r²SCAN+rVV10 run on amorphous SiO₂ surface bearing 4.1 OH groups per nm², reaction Mo(CO)6 → Mo(CO)5* + CO at a full inhibitor layer of trimethoxy(phenyl)silane (bound by SiPh(OMe)3 + H* → SiC8H11O2* + CH4O; 2.1 per nm²), less one molecule per cell,, 1.45 nm² surface unit cell (remark: not checked against measurements; one patch of a glass that a learned potential made; the reference layer relaxed to a lower form; the slab has a lower form) finished: ETS − E(separated reactants) = 0.53 eV, activation energy from the adsorbed state = 1.26 eV, ΔETS = ETS(with inhibitor) − ETS(without inhibitor), best site on each surface = 0.15 eV, reaction energy with the products still adsorbed, referenced to the separated reactants = 0.15 eV, E(separated products) − E(separated reactants) = 0.27 eV
optB88-vdW//r²SCAN+rVV10 run on amorphous Al₂O₃ surface bearing 7.2 OH groups per nm², reaction O-H* + MoCl5 → O-MoCl4* + HCl at a full inhibitor layer of methanethiol (bound by MeSH + OH* → CH3S* + H2O; 4.5 per nm²), 1.11 nm² surface unit cell (remark: not checked against measurements; one patch of a glass that a learned potential made; the slab has a lower form) finished: ETS − E(separated reactants) = 0.50 eV, activation energy from the adsorbed state = 2.14 eV, ΔETS = ETS(with inhibitor) − ETS(without inhibitor), best site on each surface = 1.73 eV, reaction energy with the products still adsorbed, referenced to the separated reactants = -0.87 eV, E(separated products) − E(separated reactants) = -0.46 eV